Computed values

crystal & space group & functional & result \\
\hline
GePbTe2 & R3m, no. 160 & hybrid DFT (HSE06) & theoretical direct band gap 0.97 eV \\
Ge2Te3 & P-31m, no. 162 & hybrid DFT (HSE06) & theoretical direct band gap 0.90 eV \\
BiIn2S4 & P4/nnc, no. 126 & hybrid DFT (HSE06) & theoretical direct band gap 2.95 eV \\
AlNaO4Pt & Imma, no. 74 & hybrid DFT (HSE06) & theoretical direct band gap 3.69 eV \\
RaNbO3 & P63/mmc & hybrid DFT (HSE06) & theoretical direct band gap 1.06 eV; calculated density 8.13 g/cm3; E_hull (compound itself excluded from the hull) 34 meV/atom \\
CaNiO2 & R-3m, no. 166 & hybrid DFT (HSE06) & theoretical direct band gap 5.31 eV \\
Fe4Sb2O9 & Pbam & r²SCAN+U & theoretical direct band gap 2.42 eV \\
Ba2N3V & Cmce, no. 64 & hybrid DFT (HSE06) & theoretical direct band gap 2.40 eV \\